Formula; Symmetry; Functional; Result
LaPd7Zn5; Imm2; r2SCAN; "states at the Fermi level per eV per atom of its element (La 5d) 0.42; states at the Fermi level per eV per atom of its element (La 4f) 0.060; states at the Fermi level per eV per atom of its element (Pd 4d) 0.19; states at the Fermi level per eV per atom of its element (Zn 3d) 0.009"
Nb5V5Si6; Pm; r2SCAN; "states at the Fermi level per eV per atom of its element (Nb 4d) 0.83; states at the Fermi level per eV per atom of its element (V 3d) 0.85; states at the Fermi level per eV per atom of its element (Si 3p) 0.076"
Y4RuIn2; C2/m; r2SCAN; "states at the Fermi level per eV per atom of its element (Y 4d) 0.89; states at the Fermi level per eV per atom of its element (Ru 4d) 0.26; states at the Fermi level per eV per atom of its element (In 5s) 0.037; states at the Fermi level per eV per atom of its element (In 5p) 0.45"
FePt3Al; C2/c; r2SCAN; "states at the Fermi level per eV per atom of its element (Fe 3d) 0.63; states at the Fermi level per eV per atom of its element (Pt 5d) 0.30; states at the Fermi level per eV per atom of its element (Al 3p) 0.22"
MgFeSn4; I4/mcm; r2SCAN; "states at the Fermi level per eV per atom of its element (Fe 3d) 0.48; states at the Fermi level per eV per atom of its element (Sn 5s) 0.044; states at the Fermi level per eV per atom of its element (Sn 5p) 0.19"
Ti7Cr6; C2/m; r2SCAN; "states at the Fermi level per eV per atom of its element (Ti 3d) 0.85; states at the Fermi level per eV per atom of its element (Cr 3d) 0.54"
NbNiRuRh; Pmmm; r2SCAN; "states at the Fermi level per eV per atom of its element (Nb 4d) 0.30; states at the Fermi level per eV per atom of its element (Ni 3d) 0.71; states at the Fermi level per eV per atom of its element (Ru 4d) 0.99; states at the Fermi level per eV per atom of its element (Rh 4d) 0.80"
AgOs2F12; P-1; r2SCAN+rVV10; "states at the Fermi level per eV per atom of its element (Ag 4d) 0.99; states at the Fermi level per eV per atom of its element (Os 5d) 0.79; states at the Fermi level per eV per atom of its element (F 2p) 0.15"
ZrNb2Al5; I4/mmm; r2SCAN; "states at the Fermi level per eV per atom of its element (Zr 4d) 0.62; states at the Fermi level per eV per atom of its element (Nb 4d) 0.70; states at the Fermi level per eV per atom of its element (Al 3p) 0.16"
Ni3Zn2Al; P-3m1; r2SCAN; "states at the Fermi level per eV per atom of its element (Ni 3d) 0.69; states at the Fermi level per eV per atom of its element (Zn 3d) 0.013; states at the Fermi level per eV per atom of its element (Al 3p) 0.44"
CaAgAl; P-6m2; r2SCAN; "states at the Fermi level per eV per atom of its element (Ca 3d) 0.41; states at the Fermi level per eV per atom of its element (Ag 4d) 0.055; states at the Fermi level per eV per atom of its element (Al 3p) 0.86"
Hf2CTe; R3m; r2SCAN; "states at the Fermi level per eV per atom of its element (Hf 5d) 0.27; states at the Fermi level per eV per atom of its element (C 2p) 0.048; states at the Fermi level per eV per atom of its element (Te 5s) 0.008; states at the Fermi level per eV per atom of its element (Te 5p) 0.027"